Calculated properties

Q: What does hybrid DFT (HSE06) give for a neutral Fr vacancy in FrSbO3 (space group P-1) (30-atom cell, from the pure elements)?
A: The ΔEf is 4.50 eV.

Q: What does DFT (LDA) give for a neutral interstitial C atom (C_i) in Al7Ni4Co3 (space group No. 6) (28-atom supercell, elemental reference states) (remark: doubtful: it includes the strain energy of another functional's geometry)?
A: The ΔEf is 2.56 eV.

Task: estimate the BEEF-vdW result for a neutral vacancy on the Ga sublattice (VGa) (site 1 of 2) in Ga4Au2YCa (space group No. 38) (32-atom supercell, elemental reference states) (remark: doubtful: it includes the strain energy of another functional's geometry).
Answer: ΔEf 0.96 eV

Q: What does DFT (LDA) give for a neutral Sn-on-Ti antisite (site 2 of 2) in ZrTi2SnS8 (space group P2/m) (24-atom cell, from the pure elements) (remark: doubtful: it includes the strain energy of another functional's geometry)?
A: The ΔEf is 2.92 eV.

Q: What does rev-vdW-DF2 give for a neutral Ag vacancy in MgY3Ag4 (space group P4/mmm) (32-atom cell, from the pure elements) (remark: doubtful: it includes the strain energy of another functional's geometry)?
A: The ΔEf is 1.31 eV.

Q: What does BEEF-vdW give for a neutral Zr-on-Y antisite (ZrY) in Zn3ZrY2 (space group No. 164) (36-atom supercell, elemental reference states) (remark: doubtful: it includes the strain energy of another functional's geometry)?
A: The ΔEf is 0.18 eV.

Task: estimate the rVV10 result for a neutral native S interstitial (S_i) in Pb7STe6 (space group No. 12) (42-atom supercell, elemental reference states) (remark: doubtful: it includes the strain energy of another functional's geometry).
Answer: ΔEf 1.04 eV

Task: estimate the DFT-PBEsol result for a neutral vacancy on the Hf sublattice (VHf) (site 5 of 5) in ZrHf5C3N3 (space group No. 156) (36-atom supercell, elemental reference states).
Answer: ΔEf 3.55 eV

Task: estimate the DFT (r2SCAN) result for a neutral Ge-on-Si antisite (GeSi) (site 3 of 4) in Si2CGe (space group No. 26) (32-atom supercell, elemental reference states).
Answer: ΔEf 0.42 eV

Task: estimate the DFT-PBEsol result for a neutral vacancy on the Sr sublattice (VSr) in Y3MgSr3S8 (space group No. 166) (30-atom supercell, elemental reference states).
Answer: ΔEf 2.79 eV

Q: What does hybrid DFT (HSE06) give for a neutral S-on-Se antisite (SSe) in NaSeAsS (space group No. 9) (32-atom supercell, elemental reference states)?
A: The ΔEf is -0.05 eV.

Q: What does r2SCAN+SOC give for a neutral vacancy on the Mo sublattice (VMo) (site 1 of 2) in a sheet of Mo2TaS6 (27-atom supercell, elemental reference states)?
A: The ΔEf is 6.80 eV.